DFT-HSE06 run on c-silicon, Au-Bi pair (AuSi–BiSi), charge -1, spin 1/2, about C1 symmetry, nucleus: Au with 3 Si at 2.35 to 2.38 Å and 1 Bi at 2.78 Å, part of the defect, 2.38 Å from the atom with the most spin (remark: transition-metal guests' couplings missed their lab check; the orbital term is left out, and may be large) finished: ¹⁹⁷Au Fermi contact term a_iso = -44.6 MHz, ¹⁹⁷Au anisotropic hyperfine coupling b (A_∥ = a + 2b) = 20.0 MHz